First-principles data

* bare, unpassivated NiSi(010) (space group No. 62, Pnma setting, b shortest), O atom (bonded to C; O-C 1.19 Å; one of 2 alike) of intact adsorbed dicobalt hexacarbonyl tert-butylacetylene, adsorbed at a surface density of 0.44 × 10¹⁴ per cm²: PBEsol ΔSCF on r2SCAN+rVV10 geometries (remark: not checked against measurements; the thin slab distorts; the surface is metastable, as it has a lower form; partly dissociated, with a bond stretched by over 18%; a bond of the surface opens) core-level O 1s binding-energy shift (relative to O bonded to C in gaseous CCTBA, after adding the adsorbate-free surface's work function) -3.93 eV
* Mg diffusion along the coincidence interface of Cu(111) with bcc Ta(110), 14:10 interface supercell, azimuthal rotation 10.2°, misfit strain of 3.1% and -2.7% taken up by Ta: RPBE (remark: the same calculation in r2SCAN missed its lab check; an idealized interface) migration barrier of the pair of substitutional Mg and a vacancy on Cu sites (along [-101]) 1.04 eV, migration barrier of the pair of substitutional Mg and a vacancy on Cu sites (along [1-21]) 1.04 eV
* clean β-Mo2N(001), etch step *NH2 + *NH → *N + NH3(g) (NH3 forming from NH2 and a neighbouring NH; once the site has reacted with 3 HCl), simulation cell with a 1.44 nm² cross-section parallel to the surface: RPBE//r2SCAN+rVV10 (remark: not checked against measurements; its electronic state is in doubt; r2SCAN+rVV10's magnetism here may be an artefact; the surface is metastable, as it has a lower form) desorption energy of the gaseous product 0.96 eV
* a-In–Ga–Zn–O with cation ratio In:Ga:Zn = 2:3:1, Ga atom (bonded to 5 O; to 6 O without the defect; 2.20 Å from the defect) at an O vacancy (charge 0; the missing O was bonded to 2 In and 2 Ga; nearest metals Ga at 1.6 Å, In at 2.0 Å, In at 2.2 Å, Ga at 2.2 Å and Zn at 3.5 Å): LAK on r2SCAN geometries (remark: such values missed their lab check; a learned potential made the glass) quadrupole coupling C_Q of ⁷¹Ga 18.0 MHz
* bilayer of MoSiGeN4 (N-Si-N-Mo-N-Ge-N from the bottom) in AbBcBbA BaAcAaB stacking, stacking written from the bottom layer up, anion sites capitalized: rev-vdW-DF2 (remark: not checked against measurements) valence band maximum relative to the vacuum above -5.942 eV, conduction band minimum relative to the vacuum above -5.191 eV
* 4H-SiC in P63mc, C on Si's site next to Mg on Si's site, 4H polytype, charge -2, on the Si site with 4 C at 1.88 to 1.89 Å, atom: Mg with 4 C at 2.08 to 2.12 Å, part of the defect: r2SCAN Bader charge of Mg (ground state) 1.56 e
* clean Si(111)-2×2 with adatoms, reaction GeH3SiH3(g) → GeH3* + SiH3* (dissociative adsorption; GeH3 goes to the Si adatom and SiH3 to the Si rest atom) at an adatom and the nearest rest atom (bare Si and bare Si), 1.54 nm² cell: r2SCAN+rVV10 (remark: not checked against measurements) adsorption energy before reaction (negative if bound) -0.37 eV, reaction energy (from the separated reactants to the product) -2.17 eV
* an N dangling bond (backed by two Si and one Ga) with added H near the interface of Si3N4 on the polar faces of Al0.25Ga0.75N, 1.4 Å into the amorphous Si3N4 from interface 1, the metal face, (0001), of Al0.25Ga0.75N against Si3N4: HSE06 (remark: one site in one model; the defect moves or rebonds away from this site) net spin moment (charge state +2) 0.00 μB
* wurtzite BeO in P63mc, Nb on Be's site: r2SCAN with HSE06 band edges (remark: less sure for a partly filled d or f shell; an unsure finite-size correction; the host's gap may be too narrow) transition level above valence band (+3/+2) 2.68 eV, transition level below conduction band (+3/+2) 6.89 eV, transition level above valence band (+2/+1) 3.83 eV, transition level below conduction band (+2/+1) 5.74 eV, transition level above valence band (-3/-4) 9.19 eV, transition level below conduction band (-3/-4) 0.37 eV
* individual Pd atom on the (100) surface of Ni: transition-state theory on r2SCAN+rVV10 with RPBE's prefactor (remark: this method missed its lab check on barriers) rate per path of hopping in the easiest direction (25 °C) 0.23 s⁻¹, rate per path of hopping in the easiest direction (100 °C) 98 s⁻¹, rate per path of hopping in the easiest direction (250 °C) 97000 s⁻¹, rate per path of hopping in the easiest direction (400 °C) 4.4e+06 s⁻¹
* GaN, substitutional Sb impurity at the Ga site, defect charge +1, spin magnetic moment 1 μB: r2SCAN displacement of Sb from the lattice site 0.01 Å
* interstitial N near the interface of SiO2 on Si3N4, 1.2 Å into the amorphous SiO2 from interface 1, bonded to 1 N at charge +3, bonded to 3 Si at charge -3, Fermi level at the VBM of amorphous Si3N4, against N2 molecules: r2SCAN (remark: one site in one model; includes a wider rearrangement of the stack; the defect moves or rebonds away from this site; not checked against measurements) formation energy (charge -2) 6.31 eV
* Rh in Fm-3m, cleavage fracture on a (111) plane decorated with Ag_Rh substitutional defects, silver sheet concentration 4.0/nm², equivalent to 1 in every 4 primitive planar cells, neutral supercell, split at an interlayer distance of 2.19 Å: r2SCAN (remark: r2SCAN probably overstates the clean faces' magnetism) largest atomic magnetic moment (at a rigid opening of 0.45 Å) 0.31 μB, largest atomic magnetic moment (at a rigid opening of 0.65 Å) 0.49 μB, largest atomic magnetic moment (at a rigid opening of 0.9 Å) 0.61 μB, largest atomic magnetic moment (at a rigid opening of 1.4 Å) 0.72 μB, largest atomic magnetic moment (at a rigid opening of 2.2 Å) 0.78 μB, largest atomic magnetic moment (rigidly separated, far apart) 0.77 μB
* oxygen-vacancy–nitrogen complex near the interface of an amorphous HfO2 film on amorphous SiO2, a-HfO2 side of interface 1, d = 1.2 Å: HSE06 (remark: one site in one model; this method missed its lab check) isotropic N-14 hyperfine coupling of the atom with the most spin (charge state 0) 20.2 MHz
* free-standing wz-AlN(0001) (bulk space group P6_3mc, thickness of 7 cation layers), p(2×2), +P face capped with 3 OH⁻ and −P face with 3 H⁺, 1 In on Al sites per 33 Å², dopants in the top cation layer of the +P face: one-shot HSE06 on r2SCAN+rVV10 orbitals and geometries (remark: the same calculation in r2SCAN+rVV10 missed its lab check) segregation energy from the film's middle (negative if favorable) -1.220 eV per In
* gaseous RhH, name: rhodium monohydride: binary-encounter-Bethe (BEB) theory on G0W0 levels//ωB97X-D3(BJ) (remark: not checked against measurements) total electron-impact ionization cross section at 70 eV 7.79 Å², total electron-impact ionization cross section at 100 eV 7.53 Å², total electron-impact ionization cross section at 200 eV 6.06 Å², total electron-impact ionization cross section at 500 eV 3.64 Å², total electron-impact ionization cross section at 1000 eV 2.23 Å²
* H loss from Si2H6* to give SiH3SiH2* and H* on the Si-terminated (110) facet of Mo3Si already carrying 7.4 Br adatoms per nm², 1.35 nm² of surface per periodic cell: harmonic transition-state theory on rev-vdW-DF2 (remark: this method missed its lab check on clean surfaces' barriers; the layer rearranges into a higher form than its reference, and a lower one may exist) log10 of the forward rate constant in s⁻¹ (200 °C) 1.9, log10 of the forward rate constant in s⁻¹ (300 °C) 3.4, log10 of the forward rate constant in s⁻¹ (400 °C) 4.6, log10 of the reaction probability per collision from the gas (300 °C, if the layer doesn't block it) -9.2
* Si0.75Ge0.25(001) channel strained to Si with HfO2/SiO2 as gate dielectric, Si dangling bond (backed by one Ge, one O and one Si) with added NH2 (charge 0; 0.3 Å into the amorphous SiO2 from the Si0.75Ge0.25/SiO2 interface at the channel's upper face; nearest its centre are N at 0.2 Å, H at 1.1 Å and H at 1.1 Å) in a stack: PBEsol on HSE06 geometries (remark: atoms' shifts narrowly missed their lab check; one small model of the interface; the alloy is an ordered stand-in) initial-state Si 2p binding-energy shift caused by the defect (one atom 3.2 Å from the defect's centre) -0.07 eV, initial-state O 1s binding-energy shift caused by the defect (one atom 3.3 Å from the defect's centre, the lower in value of 2 sorts there) 0.02 eV, initial-state O 1s binding-energy shift caused by the defect (one atom 3.3 Å from the defect's centre, the higher in value of 2 sorts there) 0.17 eV, initial-state Si 2p binding-energy shift caused by the defect (one atom 3.4 Å from the defect's centre) 0.04 eV, initial-state Si 2p binding-energy shift caused by the defect (one atom 3.5 Å from the defect's centre) 0.06 eV, initial-state Si 2p binding-energy shift caused by the defect (one atom 3.6 Å from the defect's centre) 0.10 eV
* Ti5Si3 in P63/mcm, Os diffusion via vacancies, substituting for Ti, as a complex with a vacant Ti site: RPBE on r2SCAN geometries (remark: not checked against measurements; activation energies built on it missed their lab check) migration barrier (along [001]) 2.96 eV, upper bound on the migration barrier (in all three dimensions) 3.47 eV, top of the highest hop in which the guest moves (above the lowest guest-vacancy pair) 2.96 eV
* Ga-Zn-O in the amorphous phase (Ga:Zn at. ratio 1:5), Ga atom (bonded to 4 O; 2.62 Å from the defect) at interstitial H (charge +1; as a hydroxyl; nearest metals Ga at 2.4 Å, Zn at 2.4 Å, Zn at 2.5 Å, Ga at 2.6 Å and Zn at 2.7 Å): r2SCAN (remark: not checked against measurements; a learned potential made the glass; without the cell's charged background, about 0.2 eV higher per unit of positive charge; with the core hole its sign may differ) initial-state Ga 1s binding-energy shift (relative to its element's mean in the defect-free film) -0.07 eV, initial-state Ga 1s binding-energy shift (relative to the same atom without the defect) 0.03 eV
* the aqueous cleavage of the Si-O bond of SiF-O at a corner of the prism Si6O9, on the edge between its two triangles, whose other corners bear H (a cluster model of SiO2) by H3PO4, 3 further explicit waters, etchant at 1 mol/L, associative path: ωB97M-V/SMD//B3LYP-D4 (remark: this method missed its lab check) Gibbs energy of the reactant complex relative to the separated reactants (25 °C) 29.8 kJ/mol, Gibbs energy of the first transition state relative to the separated reactants (Si-O forms, 25 °C) 47.1 kJ/mol, Gibbs energy of the first intermediate relative to the separated reactants (adduct, 25 °C) 37.5 kJ/mol, Gibbs energy of the second transition state relative to the separated reactants (Si-O forms and H transfer, 25 °C) 49.6 kJ/mol, Gibbs energy of the second intermediate relative to the separated reactants (adduct, 25 °C) 44.0 kJ/mol, Gibbs energy of the third intermediate relative to the separated reactants (adduct, 25 °C) 63.8 kJ/mol
* a-In–Ga–Zn–O with cation ratio In:Ga:Zn = 10:1:1, O atom (bonded to 3 In and 1 Ga; 2.72 Å from the defect) at an O vacancy holding two H (charge 0; as two H on metals; the missing O was bonded to 2 Ga and 1 Zn; nearest metals Ga at 1.6 Å, Ga at 2.1 Å, Zn at 2.1 Å, Ga at 3.2 Å and In at 3.5 Å): HSE06 on r2SCAN geometries (remark: such values missed their lab check; a learned potential made the glass; includes a lasting rearrangement of the glass) quadrupole coupling C_Q of ¹⁷O -1.84 MHz
* a-In–Ga–Zn–O with cation ratio In:Ga:Zn = 3:2:1, O atom (bonded to 1 In, 1 Ga and 1 Zn; 2.57 Å from the defect) at an O vacancy (charge 0; the missing O was bonded to 1 In, 1 Ga and 1 Zn; nearest metals In at 1.8 Å, Ga at 2.5 Å, Zn at 2.6 Å, Zn at 2.7 Å and In at 3.3 Å): r2SCAN (remark: not checked against measurements; a learned potential made the glass; it may ionize in a larger cell; with the core hole its sign may differ) initial-state O 1s binding-energy shift (relative to its element's mean in the defect-free film) 0.38 eV, initial-state O 1s binding-energy shift (relative to the same atom without the defect) 0.38 eV
* an O vacancy near the interface of GeO2 on Ge(111), 1.4 Å into the amorphous GeO2 from interface 1, at a site bonded to 2 Ge: TASK (remark: one site in one model; shallow levels aren't counted) stable charge across the gap of Ge 0.00 e